SevenNet-l3i5 (machine-learned potential) run on ordered In0.5Al0.5P0.5Sb0.5 (space group P-4m2), uniaxial [100] strain of -2% finished: strain-induced change in total energy = 2.276 meV per atom, uniaxial normal stress (compression negative) = -1.304 GPa